CCSD(T)//ωB97X-D3(BJ) run on gas-phase ion-pair formation e⁻ + GeMe2(OH)2 → GeMe(OH)2⁺ + CH3⁻ + e⁻ (remark: not checked against measurements) finished: thermochemical threshold energy at 0 K = 10.35 eV
r2SCAN-D4//ωB97X-D3(BJ) run on gas-phase dissociative electron attachment e⁻ + SiMe(OH)2 → SiMe(OH)⁻ + OH (remark: not checked against measurements) finished: thermochemical threshold energy at 0 K = 3.87 eV
ωB97M-V//ωB97X-D3(BJ) run on the gas-phase ion-pair formation e⁻ + PhNHMe → C6H6N⁺ (SMILES [NH]c1ccccc1) + CH3⁻ + e⁻, parent molecule: N-methylaniline (remark: not checked against measurements) finished: thermochemical threshold energy at 0 K = 11.02 eV
ωB97M-V//ωB97X-D3(BJ) run on the gas-phase dissociative ionization e⁻ + MoO2Cl(OMe) → MoOCl(OMe)⁺ + O + 2 e⁻ (remark: not checked against measurements) finished: thermochemical threshold energy at 0 K = 14.34 eV
ωB97M-V//ωB97X-D3(BJ) run on gas-phase dissociative ionization e⁻ + MoCp(NH2) → MoCp⁺ + NH2 + 2 e⁻ (remark: not checked against measurements) finished: thermochemical threshold energy at 0 K = 9.99 eV
B2GP-PLYP-D3(BJ)//ωB97X-D3(BJ) run on gas-phase ion-pair formation e⁻ + AlMe(iBu) → AlMe⁺ + iBu⁻ + e⁻ (remark: not checked against measurements) finished: thermochemical threshold energy at 0 K = 9.39 eV
PBE0-D3(BJ)//ωB97X-D3(BJ) run on gas-phase ion-pair formation e⁻ + WCl5(OMe2) → WCl4(OMe2)⁺ + Cl⁻ + e⁻ (remark: not checked against measurements) finished: thermochemical threshold energy at 0 K = 6.64 eV
r2SCAN-D4//ωB97X-D3(BJ) run on gas-phase ion-pair formation e⁻ + CoMe(CO)2 → Co(CO)2⁺ + CH3⁻ + e⁻ (remark: not checked against measurements) finished: thermochemical threshold energy at 0 K = 9.25 eV
PBE0-D3(BJ)//ωB97X-D3(BJ) run on gas-phase electron-impact dissociative ionization BFI2 + e⁻ → F⁺ + BI2 + 2e⁻ (remark: not checked against measurements) finished: thermochemical threshold energy at 0 K = 24.15 eV
CCSD(T)//ωB97X-D3(BJ) run on gas-phase dipolar dissociation e⁻ + Ru(C6H6) → C6H6⁺ + Ru⁻ + e⁻ (remark: not checked against measurements; some of this molecule's thresholds have a large triples correction; an atom's spin-orbit lowering may be too small) finished: thermochemical threshold energy at 0 K = 10.25 eV
CCSD(T)//ωB97X-D3(BJ) run on dissociative electron attachment to gas-phase CI4 yielding I⁻ and CI3 (remark: not checked against measurements) finished: thermochemical threshold energy at 0 K = -1.39 eV
ωB97M-V//ωB97X-D3(BJ) run on formation of the NH3⁺/TiF⁻ ion pair in electron collisions with free TiF(NH3) molecules (remark: not checked against measurements; a ground state's spin is unsure) finished: thermochemical threshold energy at 0 K = 10.02 eV
PBE0-D3(BJ)//ωB97X-D3(BJ) run on gas-phase electron-impact dissociative ionization NbO2Br + e⁻ → O⁺ + NbOBr + 2e⁻ (remark: not checked against measurements) finished: thermochemical threshold energy at 0 K = 20.33 eV
ωB97M-V//ωB97X-D3(BJ) run on gas-phase dissociative ionization e⁻ + Fe(CO)4(CNMe) → Fe(CO)3(CNMe)⁺ + CO + 2 e⁻, CNMe: methyl isocyanide (remark: far from the other functionals; the double hybrid and the other functionals disagree; a ground state's spin is unsure) finished: thermochemical threshold energy at 0 K = 7.45 eV
PBE0-D3(BJ)//ωB97X-D3(BJ) run on the gas-phase ion-pair formation e⁻ + SiF2ClI → SiFClI⁺ + F⁻ + e⁻ (remark: not checked against measurements) finished: thermochemical threshold energy at 0 K = 11.02 eV
ωB97M-V//ωB97X-D3(BJ) run on the gas-phase dissociative electron attachment e⁻ + C2N2 → CN⁻ + CN, parent molecule: cyanogen (remark: not checked against measurements) finished: thermochemical threshold energy at 0 K = 2.18 eV
ωB97M-V//ωB97X-D3(BJ) run on gas-phase DEA channel Sn(SiH3)4 + e⁻ → Sn(SiH3)3⁻ + SiH3 (remark: not checked against measurements) finished: thermochemical threshold energy at 0 K = 0.17 eV
ωB97M-V//ωB97X-D3(BJ) run on gas-phase ion-pair formation e⁻ + AlH2(NHtBu) → AlH(NHtBu)⁺ + H⁻ + e⁻ (remark: not checked against measurements) finished: thermochemical threshold energy at 0 K = 8.99 eV
ωB97M-V//ωB97X-D3(BJ) run on gas-phase dissociative ionization e⁻ + HfCl(NMe2)2 → Hf(NMe2)2 + Cl⁺ + 2 e⁻ (remark: not checked against measurements) finished: thermochemical threshold energy at 0 K = 18.13 eV
r2SCAN-D4//ωB97X-D3(BJ) run on gas-phase dissociative ionization e⁻ + Me-amd → CH3NC(CH3)N⁺ (rearranged) + CH3 + 2 e⁻, parent molecule: the neutral radical of the N,N'-dimethylacetamidinato ligand (remark: not checked against measurements) finished: thermochemical threshold energy at 0 K = 9.51 eV
PBE0-D3(BJ)//ωB97X-D3(BJ) run on dissociative electron attachment to gas-phase RhH(PF3)3 yielding H⁻ and Rh(PF3)3 (remark: not checked against measurements) finished: thermochemical threshold energy at 0 K = 2.47 eV
PBE0-D3(BJ)//ωB97X-D3(BJ) run on gas-phase dissociative ionization e⁻ + MoO2Cl(NEt2) → MoOCl(NEt2)⁺ + O + 2 e⁻ (remark: not checked against measurements) finished: thermochemical threshold energy at 0 K = 13.56 eV
CCSD(T)//ωB97X-D3(BJ) run on the gas-phase ion-pair formation e⁻ + GeHI → GeH⁺ + I⁻ + e⁻ (remark: not checked against measurements) finished: thermochemical threshold energy at 0 K = 7.56 eV
PBE0-D3(BJ)//ωB97X-D3(BJ) run on electron-impact cracking of SO2Br gas to SOBr⁺ + O + 2e⁻ (remark: not checked against measurements) finished: thermochemical threshold energy at 0 K = 13.20 eV
ωB97M-V//ωB97X-D3(BJ) run on gas-phase ion-pair formation e⁻ + Hacac → CH3C(O)CHC(CH2)OH⁺ (rearranged) + H⁻ + e⁻, parent molecule: acetylacetone (enol) (remark: not checked against measurements) finished: thermochemical threshold energy at 0 K = 11.51 eV
CCSD(T)//ωB97X-D3(BJ) run on the gas-phase ion-pair formation e⁻ + SiOFBr → SiOBr⁺ + F⁻ + e⁻ (remark: not checked against measurements) finished: thermochemical threshold energy at 0 K = 11.76 eV
ωB97M-V//ωB97X-D3(BJ) run on the gas-phase dissociative electron attachment e⁻ + WCl2(OH) → WCl2⁻ + OH (remark: not checked against measurements; a ground state's spin is unsure) finished: thermochemical threshold energy at 0 K = 2.70 eV
r2SCAN-D4//ωB97X-D3(BJ) run on gas-phase electron-impact dissociative ionization SiHFClBr + e⁻ → F⁺ + SiHClBr + 2e⁻ (remark: not checked against measurements) finished: thermochemical threshold energy at 0 K = 23.93 eV
PBE0-D3(BJ)//ωB97X-D3(BJ) run on gas-phase dissociative ionization e⁻ + SiEt(OMe) → SiEt + OCH3⁺ (rearranged) + 2 e⁻ (remark: not checked against measurements) finished: thermochemical threshold energy at 0 K = 11.81 eV
B2GP-PLYP-D3(BJ)//ωB97X-D3(BJ) run on the gas-phase dissociative ionization e⁻ + WCpH → WH⁺ + Cp + 2 e⁻ (remark: not checked against measurements) finished: thermochemical threshold energy at 0 K = 12.36 eV
B2GP-PLYP-D3(BJ)//ωB97X-D3(BJ) run on gas-phase dissociative ionization e⁻ + TiCpF2 → TiF2⁺ + Cp + 2 e⁻ (remark: not checked against measurements) finished: thermochemical threshold energy at 0 K = 12.10 eV
r2SCAN-D4//ωB97X-D3(BJ) run on the gas-phase dissociative electron attachment e⁻ + SbHBr → SbH⁻ + Br (remark: not checked against measurements) finished: thermochemical threshold energy at 0 K = 1.47 eV